Simulation summary

crystal; space group; case; method; remark; net magnetization [μ_B/atom]; observed
tetragonal Mn-Fe-Ni compound Mn3FeNi2; P4/mmm, tetragonal; -; AM05; -; 1.94; -
ilmenite-type ZnMnO3; -; -; PBEsol+SOC; -; 0.60; -
FeIr7; Fm-3m; -; PBEsol+SOC; not the ground state; 0.41; -
Cs2CoRhS4; Imm2; -; AM05; -; 0.16; -
orthorhombic LaMn2Ge2N; Cmmm, orthorhombic; +2% biaxial strain in the (001) plane; optB86b-vdW; -; 0.00; -
trigonal iron gallium sulfide Fe2Ga2S5; P-3m1, trigonal; -; v2-sregTM; not the ground state; 0.87; -
VPd3; Pm-3m; +0.75% uniaxial strain along [111]; HSE; "not the ground state; doubtful"; 0.54; -
orthorhombic Cs2V2Br5Cl; Amm2, orthorhombic; -; HSE; not the ground state; 0.60; -
hexagonal Ba-Ni-Cu compound BaNiCu; P-6m2, hexagonal; on the lattice of BaNiZn; LDA; -; 0.00; -
orthorhombic Cs2NaLiMn2Te4; C222, orthorhombic; -; r²SCAN; not the ground state; 1.00; -
cubic lanthanum iron fluoride LaFeF6; Fm-3m, cubic; -; SCAN; -; 0.62; -
Pt4Ni; I4/m; -; r²SCAN; -; 0.50; -
orthorhombic Mn-Co-Ru-Sn compound MnCoRuSn; Pmmm, orthorhombic; -; SCAN+rVV10; -; 1.16; -
TiNbO4; I-4m2; -1% uniaxial strain along [001]; HSE; -; 0.15; -
Gd2Rh6BC; Fm-3m; -; MS1; -; 1.35; -
monoclinic chromium copper telluride CrCuTe4; P2/m, monoclinic; -; PBEsol+SOC; -; 0.45; -
triclinic MoN2F4; P-1, triclinic; +1.6% uniaxial strain along [100], other dimensions held; HSE; -; 0.29; -
trigonal BaIrAsO6; P312, trigonal; -; LDA; -; 0.22; -
tetragonal Ba-Mn-Sn compound BaMnSn; P4/nmm, tetragonal; -; r²SCAN; -; 0.00; -
cubic Sc-Mo-Fe compound ScMoFe4; F-43m, cubic; -; vdW-DF2; doubtful; 1.12; -
hexagonal cobalt nitride Co3N; P6322, hexagonal; +1.5% uniaxial strain along [0001], other dimensions held; HSE; doubtful: the cell isn't fully relaxed; 1.51; -
magnetite (Fe3O4); Fd-3m, cubic; -; r²SCAN; -; 2.00; saturation moment per atom 0.586 μB (magnetite, 0 K)
1T-VS2; -; +3.38% shear strain between [11-20] and [0001]; PBEsol+SOC; -; 0.18; -
cubic Fe-Ga compound FeGa; Pm-3m, cubic; -; r²SCAN; -; 1.13; -
monoclinic lithium manganese chloride LiMnCl6; C2/m, monoclinic; -; HSE; -; 0.25; -
Mn3Co4Ge; I4/mmm; -; HISS; -; 2.54; -
rhombohedral FeF3; -; -; LAK; not the ground state; 1.25; -
cubic V-Ir-Ga compound VIr2Ga; Fm-3m, cubic; -; rSCAN; -; 0.50; -
monoclinic Eu-Cu-Sn compound EuCu2Sn2; C2/m, monoclinic; on the lattice of CaCu2Sn2; MGGAC; -; 1.38; -
trigonal BaSr2NiSi2O8; P-3m1, trigonal; -; PBEsol+U; -; 0.14; -
orthorhombic Ru-Co-Al compound RuCoAl; Cmcm, orthorhombic; +1.6% biaxial strain in the (001) plane, other dimensions held; HSE12; -; 0.96; -
cubic sodium molybdenum thallium fluoride NaMoTl2F6; Fm-3m, cubic; +2% biaxial strain in the (111) plane, other dimensions held; LDA; -; 0.30; -